CuNiCa [Cm, #8] by r²SCAN → elastic constant C$_{46}$ 2.1 GPa
Cu$_3$PbRb$_4$F$_{12}$ [Im-3m, #229] by r2SCAN+U → average atomic basin volume of rubidium from Bader analysis 23.5 Å³, average atomic basin volume of lead from Bader analysis 19.1 Å³, average atomic basin volume of copper from Bader analysis 8.9 Å³, average atomic basin volume of fluorine from Bader analysis 14.1 Å³
SrPt2CuAl [I-4m2] by r²SCAN → theoretical energy gap including spin-orbit interaction 0.00 eV
BaPd3Sb [Imma] by r²SCAN → theoretical energy gap including spin-orbit interaction 0.00 eV